DFT results

Within DFT-r2SCAN, Hf6FeBi2 (P-62m) is found to have a formation energy of -0.20 eV/atom.
Within r²SCAN+D4, GaAlCl4 (I41/a) is found to have a formation energy of -1.50 eV/atom.
Within r²SCAN+rVV10, Cs2Ni3S4 (Fmmm) is found to have a formation energy of -0.91 eV/atom.
monoclinic CsAlSe$_{2}$ (C2/c, no. 15) was studied in DFT-r2SCAN, where its formation energy equals -1.40 eV/atom.
orthorhombic LaWRe (Imma, no. 74) was studied in DFT-r2SCAN, where its formation energy equals 0.29 eV/atom.
rhombohedral ZnSb$_{2}$Br$_{2}$ (R$\bar{3}$m, no. 166) was studied in rev-vdW-DF2, where its formation energy equals -0.42 eV/atom.
Within HSE06+D3, monoclinic Na$_{9}$H$_{4}$F$_{5}$ (P2/m, no. 10) is found to have a formation energy of -1.76 eV/atom.
Within DFT-PBE, tetragonal Li$_{2}$CaAu$_{4}$ (I4/mmm, no. 139) is found to have a formation energy of -0.61 eV/atom.
Heusler TiMnCo$_{2}$ (Fm$\bar{3}$m, no. 225) was studied in DFT-r2SCAN, where its formation energy equals -0.38 eV/atom.
monoclinic ScP$_{3}$O$_{8}$F$_{2}$ (C2, no. 5) was studied in DFT-r2SCAN, where its formation energy equals -2.77 eV/atom.
Within r²SCAN+rVV10, tetragonal CsGa$_{2}$SbSe$_{2}$ (P$\bar{4}$m2, no. 115) is found to have a formation energy of -0.75 eV/atom.
Within DFT-r2SCAN, orthorhombic MoZnB (Cmcm, no. 63) is found to have a formation energy of -0.25 eV/atom.
Within r²SCAN+U, tetragonal Ni$_{3}$MnO$_{4}$ (I4/mmm, no. 139) is found to have a formation energy of -1.40 eV/atom.
Within r²SCAN+rVV10, monoclinic Rb$_{3}$Na$_{5}$Ti$_{4}$O$_{12}$ (Cm, no. 8) is found to have a formation energy of -2.69 eV/atom.
orthorhombic NS (Cmc2$_{1}$, no. 36) was studied in DFT-r2SCAN, where its formation energy equals 0.59 eV/atom. Experimentally, S4N4 (phase not stated) has a formation enthalpy of 460 kJ/mol (relative to amorphous sulphur and N2 gas, decomposition calorimetry).
CsCl-type PdAl was studied in DFT-r2SCAN, where its formation energy equals -0.89 eV/atom. In the lab, PdAl (phase not stated) shows a formation enthalpy of -180 kJ/mol, or -0.95 eV/atom.